When strontium on the barium site in barium carbide [#15] (on 1 of 8 sublattice sites) is calculated with r2SCAN+D3(BJ)-ATM, the ΔE_sub is -0.07 eV. We ran PET-OMAD-S (machine-learned potential) on titanium on the hafnium site in Hf₄AlP [#124] (on 1 of 16 sublattice sites) and found that its ΔE_sub is 0.23 eV. We ran SOGGA on ruthenium on the niobium site in WC-type niobium nitride (on 1 of 18 sublattice sites) and found that its ΔE_sub is 3.76 eV. We ran DFT-r2SCAN on tin on the aluminum site in In₃AlAsSb₃ [#156] (on 1 of 4 sublattice sites) and found that its ΔE_sub is 0.65 eV. We ran DFT-r2SCAN on La substituting for Hf in Hf2S [P63/mmc] (1 in 16) and found that its ΔE_sub is 1.34 eV. We ran DFT-r2SCAN on rhodium on the silicon site in eulytite (bismuth orthosilicate) (on 1 of 6 sublattice sites) and found that its ΔE_sub is 9.28 eV. When germanium on the indium site (next to 12 Cu, 3 In and 1 Mg) in MgCu₈In₃ [#156] (on 1 of 9 sublattice sites) is calculated with DFT-PBEsol, the ΔE_sub is 0.42 eV. We ran TM on Sb substituting for Nb in NbTe5 [Cmcm] (1 in 6) (remark: doubtful: it includes the strain energy of another functional's geometry) and found that its ΔE_sub is 2.18 eV. When Hf substituting for Pt in PtIn2 [Fm-3m] (1 in 8) is calculated with DFT (LDA) (remark: doubtful: it includes the strain energy of another functional's geometry), the ΔE_sub is 3.20 eV. When aluminum on the germanium site in hexagonal MnCoGe [#194] (on 1 of 12 sublattice sites) is calculated with DFT-r2SCAN, the ΔE_sub is -0.28 eV. We ran DFT-PBEsol on silicon on the carbon site (next to 4 Hf, 1 Nb and 1 Ta) in Hf₂TaNbC₄ [#139] (on 1 of 16 sublattice sites) and found that its ΔE_sub is 3.67 eV. We ran r2SCAN+rVV10+SOC on chlorine on the selenium site (site 4 of 4) in KLaGeSe₄ [#4] (on 1 of 16 sublattice sites) (remark: doubtful: it includes the strain energy of another functional's geometry) and found that its ΔE_sub is 0.00 eV. We ran MACE-MPA-0 (machine-learned potential) on cadmium on the magnesium site (next to 4 Hf and 8 In) in Mg₃HfIn₄ [#12] (on 1 of 12 sublattice sites) and found that its ΔE_sub is 0.25 eV. We ran DFT-PBEsol on aluminum on the zinc site (site 2 of 3) in CaSc₂Zn₉ [#12] (on 1 of 27 sublattice sites) and found that its ΔE_sub is 0.00 eV. When zirconium on the platinum site (10-fold site) in Pt₃Ge₂ [#63] (on 1 of 18 sublattice sites) is calculated with DFT-PBEsol, the ΔE_sub is -0.70 eV. When phosphorus on the selenium site in 1T-vanadium diselenide (on 1 of 18 sublattice sites) is calculated with HSE06+D3(BJ), the ΔE_sub is 0.89 eV. We ran DFT (LDA) on chlorine on the oxygen site (site 3 of 3) in double perovskite Sr₂InSbO₆ (on 1 of 24 sublattice sites) (remark: doubtful: it includes the strain energy of another functional's geometry) and found that its ΔE_sub is 3.56 eV. We ran rev-vdW-DF2 on germanium on the silicon site in TaNiSi [#166] (on 1 of 8 sublattice sites) (remark: doubtful: it includes the strain energy of another functional's geometry) and found that its ΔE_sub is 0.52 eV. When S substituting for P in Rb2Mg3GeP4 [C222] (1 in 16) is calculated with DFT-r2SCAN, the ΔE_sub is -1.22 eV. We ran DFT (LDA) on gold on the indium site in Pd₃In [#221] (on 1 of 8 sublattice sites) (remark: doubtful: it includes the strain energy of another functional's geometry) and found that its ΔE_sub is 1.74 eV. When bromine on the chlorine site in elpasolite Cs₂NaTbCl₆ (on 1 of 18 sublattice sites) is calculated with DFT-r2SCAN (remark: doubtful: it includes the strain energy of another functional's geometry), the ΔE_sub is 0.44 eV. When Re substituting for Si (4-fold site) in BaSi4O9 [P-6c2] (1 in 8) is calculated with DFT-PBEsol, the ΔE_sub is 6.83 eV. When Ga substituting for Al in Ba2Pd6AlAs [R-3m] (1 in 4) is calculated with vdW-DF2 (remark: doubtful: it includes the strain energy of another functional's geometry), the ΔE_sub is 0.66 eV. When P substituting for S (next to 6 Hf) in HfZrCS [P-6m2] (1 in 8) is calculated with DFT-PBEsol, the ΔE_sub is 0.87 eV.